According to harmonic transition-state theory on r2SCAN+rVV10//rev-vdW-DF2, the loss of one H atom from adsorbed CH₃CH₂NHCH₃ to the Rh(111) surface, leaving CH₃CHNHCH₃* and H* (remark: the same calculation in rev-vdW-DF2 missed its lab check on barriers; the slab's lower magnetic state isn't used) has a base-10 logarithm of the forward reaction rate constant in s⁻¹ at 200 °C of 7.4, a base-10 logarithm of the forward reaction rate constant in s⁻¹ at 300 °C of 8.3, a base-10 logarithm of the forward reaction rate constant in s⁻¹ at 400 °C of 9.0, a base-10 logarithm of the per-site reverse rate constant in s⁻¹ at 300 °C and unit coverages of 5.1 and a log10 of the reaction probability per incident gas molecule at 300 °C of 0.0.
At the harmonic transition-state theory on optB88-vdW//rev-vdW-DF2 level, the reaction AlH2(dmap)* → AlH2* + dmap* on Cu(111) (dmap: 1-dimethylamino-2-propoxide) (remark: the same calculation in rev-vdW-DF2 missed its lab check on barriers; only an estimate, as no saddle converged; further bonds break past the saddle) shows a base-10 logarithm of the forward reaction rate constant in s⁻¹ at 200 °C of -7.8, a base-10 logarithm of the forward reaction rate constant in s⁻¹ at 300 °C of -4.2, a base-10 logarithm of the forward reaction rate constant in s⁻¹ at 400 °C of -1.7, a base-10 logarithm of the per-site reverse rate constant in s⁻¹ at 300 °C and unit coverages of 6.7 and a log10 of the reaction probability per incident gas molecule at 300 °C of -8.1.
According to harmonic transition-state theory on r2SCAN+rVV10//rev-vdW-DF2, the reaction CH2C* → CHC* + H* on Hf/N-terminated HfN(100) (remark: the same calculation in rev-vdW-DF2 missed its lab check on barriers; the program warned about an electronic state) has a base-10 logarithm of the forward reaction rate constant in s⁻¹ at 200 °C of 10.5, a base-10 logarithm of the forward reaction rate constant in s⁻¹ at 300 °C of 11.0, a base-10 logarithm of the forward reaction rate constant in s⁻¹ at 400 °C of 11.3 and a base-10 logarithm of the per-site reverse rate constant in s⁻¹ at 300 °C and unit coverages of 6.0.
According to harmonic transition-state theory on r2SCAN+rVV10//rev-vdW-DF2, the elementary step SiF₂I* + * → SiF₂* + I* on tetragonal MoSi₂(112) with Si termination (remark: the same calculation in rev-vdW-DF2 missed its lab check on barriers; further bonds break past the saddle) has a base-10 logarithm of the forward reaction rate constant in s⁻¹ at 200 °C of 5.6, a base-10 logarithm of the forward reaction rate constant in s⁻¹ at 300 °C of 6.8, a base-10 logarithm of the forward reaction rate constant in s⁻¹ at 400 °C of 7.6 and a base-10 logarithm of the per-site reverse rate constant in s⁻¹ at 300 °C and unit coverages of 3.8.
According to harmonic transition-state theory on optB88-vdW//rev-vdW-DF2, the surface reaction CH₃CH_ads → CH₃_ads + CH_ads on Al₃Ti(110), Al termination (remark: the same calculation in rev-vdW-DF2 missed its lab check on barriers) has a base-10 logarithm of the forward reaction rate constant in s⁻¹ at 200 °C of -0.5, a base-10 logarithm of the forward reaction rate constant in s⁻¹ at 300 °C of 1.9, a base-10 logarithm of the forward reaction rate constant in s⁻¹ at 400 °C of 3.6 and a base-10 logarithm of the per-site reverse rate constant in s⁻¹ at 300 °C and unit coverages of 1.2.
According to harmonic transition-state theory on RPBE//rev-vdW-DF2, the reaction BHOC(CF3)(CHC(CF3)(O))* → hfac* + BH* on Ir(111) (hfac: hexafluoroacetylacetonate) has a base-10 logarithm of the forward reaction rate constant in s⁻¹ at 200 °C of 2.6, a base-10 logarithm of the forward reaction rate constant in s⁻¹ at 300 °C of 4.3, a base-10 logarithm of the forward reaction rate constant in s⁻¹ at 400 °C of 5.5 and a base-10 logarithm of the per-site reverse rate constant in s⁻¹ at 300 °C and unit coverages of 5.0.
At the harmonic transition-state theory on r2SCAN+rVV10//rev-vdW-DF2 level, dissociation of surface-bound cyclo[C(CH₂CH₃)(SiCl)CHCHCHCH] into cyclo[C(CH₂CH₃)(Si)CHCHCHCH]* and Cl* on CoSi₂(111) terminated by Si (remark: the same calculation in rev-vdW-DF2 missed its lab check on barriers; the saddle has no imaginary mode on a rigid slab; a lower path, on which other bonds change too, may exist; the barrier may be too low, as DFT didn't follow the whole path) shows a base-10 logarithm of the forward reaction rate constant in s⁻¹ at 200 °C of 2.1, a base-10 logarithm of the forward reaction rate constant in s⁻¹ at 300 °C of 4.0, a base-10 logarithm of the forward reaction rate constant in s⁻¹ at 400 °C of 5.3 and a base-10 logarithm of the per-site reverse rate constant in s⁻¹ at 300 °C and unit coverages of 1.5.
At the harmonic transition-state theory on rev-vdW-DF2 level, the reaction Ta(N(CH3)2)4(NH3)* → Ta(N(CH3)2)4* + NH3* on N-terminated ε-TaN(10-11) (remark: this method missed its lab check on barriers) shows a base-10 logarithm of the forward reaction rate constant in s⁻¹ at 200 °C of 8.7, a base-10 logarithm of the forward reaction rate constant in s⁻¹ at 300 °C of 9.6, a base-10 logarithm of the forward reaction rate constant in s⁻¹ at 400 °C of 10.1 and a base-10 logarithm of the per-site reverse rate constant in s⁻¹ at 300 °C and unit coverages of -5.4.